We ran r²SCAN on AgCaZn (#44) and found that its interband ε2 (3 eV) is 4.3 and its interband ε2 (5 eV) is 3.6.
We ran r²SCAN on Sr2AgZn3 (Imm2) and found that its interband ε2 (0.5 eV) is 88, its interband ε2 (0.75 eV) is 29, its interband ε2 (1 eV) is 18, its interband ε2 (1.25 eV) is 17, its interband ε2 (1.5 eV) is 13 and its interband ε2 (2 eV) is 7.7.
When InMg8Zn2 (#12) is calculated with r²SCAN, the interband ε2 (3 eV) is 5.4 and the interband ε2 (5 eV) is 1.0.
When B6MoSc2 (#191) is calculated with r²SCAN, the interband ε2 (3 eV) is 12 and the interband ε2 (5 eV) is 9.5.
When AgPd3Sb8 (#148) is calculated with r²SCAN, the interband ε2 (0.5 eV) is 55, the interband ε2 (0.75 eV) is 35, the interband ε2 (1 eV) is 46, the interband ε2 (1.25 eV) is 47, the interband ε2 (1.5 eV) is 42 and the interband ε2 (2 eV) is 32.
When CuSnZnZr (#47) is calculated with r²SCAN, the interband ε2 (0.5 eV) is 19, the interband ε2 (0.75 eV) is 20, the interband ε2 (1 eV) is 21, the interband ε2 (1.25 eV) is 18, the interband ε2 (1.5 eV) is 16 and the interband ε2 (2 eV) is 16.
When Cu2O4Sb2ScSe2 (#139) is calculated with r²SCAN+rVV10, the interband ε2 (3 eV) is 6.6 and the interband ε2 (5 eV) is 7.0.
When PdSTe (#12) is calculated with r²SCAN, the interband ε2 (3 eV) is 8.1 and the interband ε2 (5 eV) is 5.1.
When Mg2IrPt (P4/mmm) is calculated with r²SCAN, the interband ε2 (0.5 eV) is 73, the interband ε2 (0.75 eV) is 54, the interband ε2 (1 eV) is 35, the interband ε2 (1.25 eV) is 22, the interband ε2 (1.5 eV) is 21 and the interband ε2 (2 eV) is 15.
We ran r²SCAN on Cu7Y2 (#166) and found that its interband ε2 (0.5 eV) is 127, its interband ε2 (0.75 eV) is 54, its interband ε2 (1 eV) is 31, its interband ε2 (1.25 eV) is 24, its interband ε2 (1.5 eV) is 18 and its interband ε2 (2 eV) is 11.
When CInMgSc2 (#123) is calculated with r²SCAN, the interband ε2 (0.5 eV) is 25, the interband ε2 (0.75 eV) is 28, the interband ε2 (1 eV) is 15, the interband ε2 (1.25 eV) is 12, the interband ε2 (1.5 eV) is 13 and the interband ε2 (2 eV) is 12.
We ran r²SCAN on AlAu2 (#62) and found that its interband ε2 (3 eV) is 13 and its interband ε2 (5 eV) is 4.4.